At the DD-PBE0 on r²SCAN+rVV10 geometries level, the 8-formula-unit perovskite SrZrO3 cell containing 1 N and 1 F in place of O atoms (lowest arrangement found, stress-free, space group P1) (remark: not checked against measurements) shows a computed band gap E_g of 5.08 eV.

At the HSE06 level, Ca on Al's site next to Hf on Al's site in wurtzite AlN (space group P63mc) (charge +1, spin 1/2, about C1 symmetry, nucleus: Ca with 5 N at 2.16 to 2.76 Å, part of the defect, 2.19 Å from the atom with the most spin) (remark: the isotropic part lacks core polarization) shows an A_iso(⁴³Ca) of -17.9 MHz and an anisotropic ⁴³Ca hyperfine constant b (A∥ = a + 2b) of -8.93 MHz.

At the r²SCAN with half a core hole level, an O atom (of a hydroxyl; neighbours Zn at 1.94 Å (which has 4 O), In at 2.06 Å (6 O); H at 0.999 Å; 1.0 Å from the defect) at interstitial H (charge +1; as a hydroxyl; nearest metals Zn at 2.3 Å, Zn at 2.5 Å, In at 2.6 Å, In at 2.9 Å and Zn at 2.9 Å) in amorphous In-Zn-O with In:Zn = 1:3 (1 eV broadening, energy scale calibrated to ZnO's measured peak) (remark: not checked against measurements; a learned potential made the glass; includes a lasting rearrangement of the glass) shows an O K-edge peak absorption cross section (single peak) of 1.39 Mb.

According to optB88-vdW//rev-vdW-DF2, the elementary step AlHCl2* + * → AlCl2* + H* on NiAl(100) with Al termination (remark: this method puts whole depositions too far uphill) has an energy change of the surface reaction, each species adsorbed on its own of 0.03 eV.

At the r²SCAN+rVV10 level, hexacarbonyl(tert-butylacetylene)dicobalt adsorbed on pristine Ta(110) (coverage 0.81 per nm², intact) (remark: partly dissociated, with a bond stretched by over 18%; at best metastable, as a reacted form is lower in r2SCAN+rVV10) shows a slab deformation energy of 1.08 eV, an adsorbate deformation energy of 14.09 eV, an interaction energy of the deformed adsorbate and surface of -27.39 eV and a ΔE_c,nl on adsorption (nonlocal dispersion term) of -1.59 eV.

According to HSE06, the P_Ta defect in ferroelectric TaLiO3 (space group No. 161) has a minimum stable charge q_min of -2 e.

At the r2SCAN level, a Ga atom (bonded to 4 O; to 5 O without the defect; 3.11 Å from the defect) at interstitial H (charge -1; as a hydroxyl; nearest metals Ga at 2.4 Å, In at 2.6 Å, Ga at 2.7 Å, Ga at 2.8 Å and Ga at 3.1 Å) in amorphous In-Ga-O with In:Ga = 1:2 (remark: not checked against measurements; a learned potential made the glass; metals trap two of the electrons, and in HSE06 such forms are almost never as stable as charge +1; includes a lasting rearrangement of the glass; without the cell's charged background, about 0.2 eV higher per unit of positive charge; with the core hole its sign may differ) shows a Ga 1s BE shift (initial state only) vs. mean Ga BE of the defect-free film of 0.16 eV and an initial-state contribution to the Ga 1s binding energy shift, referenced to the same atom with no defect present of 0.03 eV.

According to LAK ΔSCF on r²SCAN geometries, a Ga atom (neighbours O at 1.82, 1.86 and 1.88 Å; H at 1.55 Å; nearest metal Ga at 3.14 Å; 1.55 Å from the defect) at an O vacancy holding one H (charge +1; as H on metal; the missing O was bonded to 3 Ga; nearest metals Ga at 1.8 Å, Ga at 2.3 Å, Ga at 3.1 Å, Zn at 3.1 Å and Ga at 3.5 Å) in amorphous Ga-Zn-O with Ga:Zn = 5:1 (remark: not checked against measurements; a learned potential made the glass; without the cell's charged background, about 0.2 eV higher per unit of positive charge) has a ΔE_B(Ga 2p) with respect to the pristine-film Ga average of 0.17 eV.

At the r²SCAN+rVV10//rev-vdW-DF2 level, *CH3CH(CH3)OH → *CH3CH(CH3)O + *H on C2H5*-precovered Ru(0001), 4.9 C2H5* nm⁻² (1.02 nm² cell) (remark: the same calculation in rev-vdW-DF2 missed its lab check on clean surfaces' barriers; the layer has a lower arrangement that the search missed; the search may have missed a lower arrangement of the layer) shows an activation energy (E_a) relative to the adsorbed reactant state of 0.67 eV and a TS energy shift, covered minus clean surface, gas-referenced of 0.24 eV.

At the rev-vdW-DF2 level, the band of the symmetric N-H stretch of NH2 bonded to two Mo (2 modes per cell) at the reacting site after the step N2H4 → NH2* + NH2* (N2H4 dissociates at its N-N bond) on clean (110) surface of molybdenum (1.1 nm² cell) (remark: not checked against measurements; the product may have lower forms) shows an out-of-plane IR intensity per cell of 0.1 km/mol.

At the r²SCAN+rVV10 level, a loss peak (mostly the O-H stretch of hydrogen-bonded OH bonded to two Al) in the infrared difference spectrum (after less before, reacting groups only, field normal to the surface, 20 cm-1 line width) of the step O-H* + O-SiMe2(NMe2)* → (O)2SiMe2* + HNMe2 (earlier: SiMe2(NMe2)2 binds at O-H and loses NMe2 as HNMe2) on surface-hydroxylated α-Al2O3(0001) with bridge-bonded OH at an areal density of 15.3 nm⁻² (1.4 nm² cell) (remark: not checked against measurements; the product may have lower forms) shows a per-cell reduction in infrared intensity I_IR, from peak height as a single-line equivalent of 500 km/mol.

At the r²SCAN+rVV10 level, the reaction Zr(NH3)* + 4 F* → Zr vacancy + ZrF4(NH3)(g) at a top Zr atom (originally bonded to 6 F) on a-ZrF4 (1.39 nm² cell) (remark: not checked against measurements; one site of one small amorphous model) shows a desorption energy (E_des) of the etch product of 3.41 eV.

According to r2SCAN, an In atom (bonded to 4 O; 3.79 Å from the defect) at interstitial H (charge -1; as H on metal; nearest metals Zn at 1.6 Å, In at 2.1 Å, In at 2.6 Å, In at 3.0 Å and In at 3.4 Å) in amorphous In-Ga-Zn oxide (In:Ga:Zn = 2:1:2) (remark: not checked against measurements; a learned potential made the glass; usually not the lowest form at this charge; without the cell's charged background, about 0.2 eV higher per unit of positive charge; with the core hole its sign may differ) has an In 1s BE shift (initial state only) vs. mean In BE of the defect-free film of -0.03 eV and an initial-state contribution to the In 1s binding energy shift, referenced to the same atom with no defect present of -0.04 eV.

At the r2SCAN level, an In atom (bonded to 5 O at 2.06 to 2.62 Å) in amorphous In-Ga-Zn oxide (In:Ga:Zn = 2:3:1) (defect-free, quenched sample 3) (remark: such values missed their lab check, which had only other elements; a learned potential made the glass) shows a quadrupole coupling constant C_Q of ¹¹⁵In of 520 MHz and a quadrupolar asymmetry parameter η_Q of 0.24.

According to PBEsol, a single W adatom at an A step (with a square microfacet) of Zr(0001) (remark: the adatom is metastable, as it's lower once it enters or rearranges the surface) has an E_step − E_terrace (adatom at the lower step edge) of -1.285 eV.

At the HISS level, S on Ge's site next to Sn on Ge's site in diamond-cubic Ge (space group Fd-3m) (net spin 1 μB at charge +1 and 0 μB at charge 0) (remark: it has rearranged away from the named sites; such values missed their lab check) shows a vertical emission energy for radiative capture of an electron by the defect in charge state +1 of 0.21 eV and a vertical excitation energy from the VBM to the defect level, initial charge state +1 of 0.85 eV.